Calculated properties

Within r2SCAN+rVV10, a single Ir adatom at an A step (with a square microfacet), with Ag in every second site of its edge, of Ir(111) (remark: the adatom is metastable, as it's lower once it enters or rearranges the surface; the added element's arrangement is assumed) is found to have a first-neighbor distance to Ir at the foot of the step of 2.51 Å, an atoms-in-molecules (Bader) charge at the step foot of -0.10 e and an unsigned Hirshfeld atomic spin moment at the foot of the step of 0.39 μB.